First-principles data

With r2SCAN, we obtain for the recoil ejection of SiI from the surface of hydrogen-terminated silicon (100)-(2×1) with singly capped dimer atoms and 0.8 × 10¹⁴ cm⁻² of iodine in place of hydrogen (COM kick to SiI along the outward normal, 3 Si-Si bonds to slab, group's Si at depth 2.29 Å from topmost atom, A_cell = 1.18 nm², T = 0 K) a mean length of the Si-Si bonds anchoring it to the surface, before the kick of 2.37 Å, a Si-I bond length within the group before the kick of 2.48 Å and a net charge of the group from Bader analysis before the impulse of -0.19 e.